crystal  symmetry  system  theory  remark  result
orthorhombic RbAlS2  #40  P on the S site (5-fold site), 1 in every 16 substituted  HISS  doubtful  calculated widest gap near the Fermi level 2.503 eV
rhombohedral perovskite BiAlO3  -  -  TM  -  calculated widest gap near the Fermi level 2.743 eV; calculated gap between filled and empty levels 2.743 eV